{"compound": "Ba2RuPbS6", "space_group": "P4/mmm", "method": "BLYP", "magnetic moment [Bohr magnetons per atom]": 0.29}
{"compound": "Mn-Fe-Ni compound Mn5Fe2Ni3", "space_group": "P4/mmm, #123", "method": "optB88-vdW", "magnetic moment [Bohr magnetons per atom]": 1.89}
{"compound": "Cs2CrClBr5", "space_group": "I4mm, #107", "system": "(101)-layered antiferromagnetic order", "method": "r²SCAN", "magnetic moment [Bohr magnetons per atom]": 0.00}
{"compound": "Fe-Co-Pt compound Fe2CoPt3", "space_group": "Cmmm, #65", "system": "at 5 GPa", "method": "vdW-DF2", "magnetic moment [Bohr magnetons per atom]": 1.40}